ωB97X-D3(BJ) run on product complex of the gas-phase silylation Cu(Me-amd) + Si2H6 → Cu(SiH3) + SiH3N(C(CH3)(NCH3))(CH3), singlet; Me-amd: N,N'-dimethylacetamidinate finished: molar entropy at 298 K and 1 bar referenced to the isolated reactants = -165.3 J/(mol K), internuclear distance R(Cu–Si) of the additional bond between the two reactant fragments = 2.70 Å, Mayer bond index of the additional Cu–Si bond joining the two reactants = 0.14, Hirshfeld charge of the first reactant fragment = 0.26 e
ωB97X-D3(BJ) run on the reactant complex of the gas-phase reaction MoOF4 + cyclo[CH2SiH2CH2SiH2] → MoO(CH2SiH2CH2SiH2F)F3, singlet; second reactant: a molecular model of a carbosilane ring of two Si; surface modeled: a low-k organosilicate finished: molar entropy at 298 K and 1 bar referenced to the isolated reactants = -156.8 J/(mol K), internuclear distance R(Mo–Si) of the additional bond between the two reactant fragments = 3.50 Å, Mayer bond index of the additional Mo–Si bond joining the two reactants = 0.12, internuclear distance R(Mo–H) of the additional bond between the two reactant fragments = 2.29 Å, Mayer bond index of the additional Mo–H bond joining the two reactants = 0.18, Hirshfeld charge of the first reactant fragment = -0.03 e
ωB97X-D3(BJ) run on the reactant complex of the gas-phase reaction Zr(N(CH3)2)4 + cyclo[NHSiH2NHSiH2] → Zr(NHSiH2NHSiH2N(CH3)2)(N(CH3)2)3, singlet; second reactant: a molecular model of a silazane ring of two Si; surface modeled: silicon nitride (remark: a structure keeps a stray imaginary mode) finished: molar entropy at 298 K and 1 bar referenced to the isolated reactants = -210.1 J/(mol K)
ωB97X-D3(BJ) run on pre-reactive complex for the oxidative addition reaction Pt(CH3)2 + CH3CH2I → Pt(C2H5)(CH3)2I in the gas phase, spin multiplicity 1 finished: molar entropy at 298 K and 1 bar referenced to the isolated reactants = -153.2 J/(mol K), Hirshfeld charge of the first reactant fragment = -0.18 e
ωB97X-D3(BJ) run on post-reaction complex for the gas-phase ligand metathesis AlH(CH3)2 + SiH2Cl2 → Al(CH3)2Cl + SiH3Cl, spin multiplicity 1 finished: molar entropy at 298 K and 1 bar referenced to the isolated reactants = -153.1 J/(mol K), internuclear distance R(Al–Cl) of the additional bond between the two reactant fragments = 2.55 Å, Mayer bond index of the additional Al–Cl bond joining the two reactants = 0.32, Hirshfeld charge of the first reactant fragment = 0.00 e
ωB97X-D3(BJ) run on precursor complex in the gas-phase ligand metathesis of NbF5 with Al(CH3)2Cl giving NbClF4 and Al(CH3)2F, spin multiplicity 1 finished: molar entropy at 298 K and 1 bar referenced to the isolated reactants = -182.5 J/(mol K), internuclear distance R(Nb–C) of the additional bond between the two reactant fragments = 2.35 Å, Mayer bond index of the additional Nb–C bond joining the two reactants = 0.71, Hirshfeld charge of the first reactant fragment = -0.02 e
ωB97X-D3(BJ) run on the reactant complex of the gas-phase insertion GeH4 + SiH2 → GeH3SiH3, singlet finished: molar entropy at 298 K and 1 bar referenced to the isolated reactants = -118.7 J/(mol K), Hirshfeld charge of the first reactant fragment = 0.16 e
ωB97X-D3(BJ) run on reactant complex of the gas-phase oxidative addition Ir(MeCp) + SiH2Cl2 → Ir(SiH2Cl)(MeCp)Cl, triplet multiplicity finished: molar entropy at 298 K and 1 bar referenced to the isolated reactants = -150.4 J/(mol K), Hirshfeld charge of the first reactant fragment = 0.04 e, sum of atomic spin populations over the first reactant = 1.98
ωB97X-D3(BJ) run on the product complex of the gas-phase protolysis CoCp2 + N2H4 → Co(NH2NH)Cp + CpH, doublet finished: molar entropy at 298 K and 1 bar referenced to the isolated reactants = -127.3 J/(mol K), Hirshfeld charge of the first reactant fragment = -0.06 e, sum of atomic spin populations over the first reactant = 1.01
ωB97X-D3(BJ) run on precursor complex in the gas-phase ligand metathesis of Nb(CH3)3Cl2 with BH3 giving NbH(CH3)3Cl and BH2Cl, spin multiplicity 1 finished: molar entropy at 298 K and 1 bar referenced to the isolated reactants = -168.6 J/(mol K), internuclear distance R(Nb–B) of the additional bond between the two reactant fragments = 2.30 Å, Mayer bond index of the additional Nb–B bond joining the two reactants = 0.58, internuclear distance R(Nb–H) of the additional bond between the two reactant fragments = 1.93 Å, Mayer bond index of the additional Nb–H bond joining the two reactants = 0.35, internuclear distance R(C–B) of the additional bond between the two reactant fragments = 1.61 Å
ωB97X-D3(BJ) (ωB97X-V for some structures) run on the reactant complex of the gas-phase ligand exchange Mo(N(CH3)2)4 + Al(CH3)2Cl → Mo(N(CH3)2)3Cl + Al(N(CH3)2)(CH3)2, singlet finished: molar entropy at 298 K and 1 bar referenced to the isolated reactants = -217.5 J/(mol K)
ωB97X-D3(BJ) run on the reactant complex of the gas-phase reaction Si(CH3)3(NHSi(CH3)3) + Si(OH)(OSiH3)3 → Si(CH3)3(OSi(OSiH3)3) + Si(CH3)3(NH2), singlet; second reactant: a molecular model of a lone silanol; surface modeled: silica finished: molar entropy at 298 K and 1 bar referenced to the isolated reactants = -222.0 J/(mol K), Hirshfeld charge of the first reactant fragment = 0.13 e
ωB97X-D3(BJ) run on the product complex of the gas-phase silylation Mo((CH3)3CN)2(N(CH3)2)2 + SiH4 → Mo((CH3)3CN)2(N(CH3)2)(SiH3) + HN(CH3)2, singlet finished: molar entropy at 298 K and 1 bar referenced to the isolated reactants = -177.5 J/(mol K), Hirshfeld charge of the first reactant fragment = 0.08 e
ωB97X-D3(BJ) run on pre-reactive complex of the abstraction RhCl(PF3)2 + CH3 → Rh(PF3)2 + CH3Cl in the gas phase, S = 1/2 finished: molar entropy at 298 K and 1 bar referenced to the isolated reactants = -143.1 J/(mol K), internuclear distance R(Rh–C) of the additional bond between the two reactant fragments = 2.08 Å, Mayer bond index of the additional Rh–C bond joining the two reactants = 0.92, Hirshfeld charge of the first reactant fragment = 0.13 e, sum of atomic spin populations over the first reactant = 0.97
ωB97X-D3(BJ) run on reactant complex of the gas-phase reaction Si(CH3)2(N(CH3)2)2 + SiF(OH)(OSiH3)2 → Si(CH3)2(N(CH3)2)(OSiF(OSiH3)2) + HN(CH3)2, singlet; second reactant: a molecular model of a silanol beside a fluoride; surface modeled: silica finished: molar entropy at 298 K and 1 bar referenced to the isolated reactants = -200.7 J/(mol K), Hirshfeld charge of the first reactant fragment = 0.18 e
ωB97X-D3(BJ) run on the product complex of the gas-phase ligand exchange TiCl4 + Al(C2H5)3 → Ti(C2H5)Cl3 + Al(C2H5)2Cl, singlet finished: molar entropy at 298 K and 1 bar referenced to the isolated reactants = -164.3 J/(mol K), internuclear distance R(Cl–Al) of the additional bond between the two reactant fragments = 2.28 Å, Mayer bond index of the additional Cl–Al bond joining the two reactants = 0.61, Hirshfeld charge of the first reactant fragment = -0.07 e